## Ta2Nb2CN in P3m1, (11-20) surface, t_film = 7.8 Å
HSE results
remark: doubtful: it includes the strain energy of another functional's geometry
surface energy σ: 3.30 J/m2

## SrAuP in P-6m2, (11-20) surface, t_film = 10.6 Å
GGA-PBEsol results
surface energy σ: 0.92 J/m2

## EuHgPb in P6_3mc, (10-10) surface, t_film = 4.3 Å
PBEsol+SOC results
surface energy σ: 0.81 J/m2

## Ta4Mo3 in C2/m, (100) surface, t_film = 5.1 Å
vdW-DF3-opt1 results
remark: doubtful: it includes the strain energy of another functional's geometry
surface energy σ: 3.17 J/m2

## ThCd2 in P6/mmm, (11-20) surface, t_film = 10.0 Å
PET-OMat-S (machine-learned potential) results
surface energy σ: 0.86 J/m2

## YTaN2 in R-3m, (10-10) surface, t_film = 3.7 Å
r²SCAN results
surface energy σ: 2.10 J/m2

## Y2NiSi2 in C2/m, (001) surface, t_film = 8.8 Å
GGA-PBEsol results
surface energy σ: 1.37 J/m2

## RuCo2Al in Fm-3m, (110) surface, t_film = 4.1 Å
PET-OMat-S (machine-learned potential) results
surface energy σ: 1.96 J/m2